DFT results

SmFe4Al8 (space group I4/mmm), (100) surface / r2SCAN / surface energy: 1.60 J/m2
Cu₂MgSiSeS₃ (space group Cm) / ensemble Monte Carlo (on r2SCAN's valleys corrected by HSE06) / mean velocity of electrons over their first 50 nm at 100 kV/cm: 1.84 10⁷ cm/s / drift velocity of electrons at 100 kV/cm: 1.18 10⁷ cm/s
tetrapalladium sulfide (Pd₄S) (space group P-42₁c) / r2SCAN / London penetration depth without defects in r2SCAN, with any correction for spin-orbit coupling: 86 nm / coherence length without defects in r2SCAN, with any correction for spin-orbit coupling: 2880 nm / product of λ and the phonons' mean square energy: 107 meV² / logarithmic mean energy of the phonons that couple in r2SCAN, with any correction for spin-orbit coupling: 13.3 meV
Sr₂Mn₂O₅ (space group Pbam) / r2SCAN / bulk modulus: 123 GPa
FePtO₄ (space group I4₁md) / r2SCAN+U / shear modulus: 75 GPa / Young's modulus: 202 GPa
ScAlCO (space group P63mc), start: r²SCAN / GW (G0W0 from r2SCAN) / calculated band gap: 2.58 eV
hexagonal niobium diboride, spin-orbit: if heavy / phonons alone in r2SCAN, at 300 K / phonon-limited resistivity at 300 K: 9.96 μΩ cm / mean free path of electrons at 300 K in r2SCAN, with any correction for spin-orbit coupling: 6.6 nm [measured: resistivity 12 μΩ cm (C32, hexagonal)]
Ba₂Mg₃H₁₀ (space group C2/m) / r2SCAN with independent particles and HSE06's gap, at long wavelengths / long-wave birefringence by independent particles: 0.015 / long-wave refractive index by independent particles: 1.96